[GGA-PBEsol] wurtzite CdS [P63mc], +1% biaxial strain in the (0001) plane: lowest optical phonon at the zone centre (negative if imaginary) = 44.92 cm⁻¹
[GGA-PBE] α-NaS [P-62m], at a pressure of 0.5 GPa (remark: doubtful): lowest optical phonon at the zone centre (negative if imaginary) = 64.86 cm⁻¹
[GGA-PBEsol] antifluorite Li2Se: lowest optical phonon at the zone centre (negative if imaginary) = 288.1 cm⁻¹
[SevenNet-0 (machine-learned potential)] LaSbO4 [Cmc21]: lowest optical phonon at the zone centre (negative if imaginary) = 88.87 cm⁻¹
[PBE+D3] MgZnNF [P-6m2]: lowest optical phonon at the zone centre (negative if imaginary) = 136.1 cm⁻¹
[GGA-PBEsol] PtPdSi2 [P21/m]: lowest optical phonon at the zone centre (negative if imaginary) = 64.66 cm⁻¹
[r2SCAN+rVV10] BN [P-6m2], -2.4% biaxial strain in the (0001) plane, other dimensions held: lowest optical phonon at the zone centre (negative if imaginary) = 53.39 cm⁻¹
[r²SCAN] ScGaAl2N4 [P3m1]: lowest optical phonon at the zone centre (negative if imaginary) = 95.57 cm⁻¹
[PET-OMat-S (machine-learned potential)] Fe4PtNi3 [I4/mmm]: lowest optical phonon at the zone centre (negative if imaginary) = 109.8 cm⁻¹
[MACE-MPA-0 (machine-learned potential)] RuNiCuAl2 [I4mm]: lowest optical phonon at the zone centre (negative if imaginary) = 135.3 cm⁻¹
[MACE-MPA-0 (machine-learned potential)] Ba2PbP2 [P-4m2]: lowest optical phonon at the zone centre (negative if imaginary) = 33.09 cm⁻¹
[GGA-PBE] BaPbZr2O6 [Amm2]: lowest optical phonon at the zone centre (negative if imaginary) = -33.73 cm⁻¹, mean electronic relative permittivity = 5.409
[GGA-PBE] CdHgSTe [R3m], under biaxial strain of +3% in the (0001) plane: lowest optical phonon at the zone centre (negative if imaginary) = 18.54 cm⁻¹
[PBE+D3(BJ)] CaCdBr4 [P2/m], uniaxial ε_[001] = +3%, ε⊥ = 0: lowest optical phonon at the zone centre (negative if imaginary) = 46.86 cm⁻¹, mean electronic relative permittivity = 3.614
[r²SCAN] K2TaVO6 [P4/mmm], constrained to the K2TaNbO6 lattice: lowest optical phonon at the zone centre (negative if imaginary) = -617.2 cm⁻¹
[rVV10] SnCdSeTe [R3m], constrained to the SnGeSeTe lattice: lowest optical phonon at the zone centre (negative if imaginary) = 48.09 cm⁻¹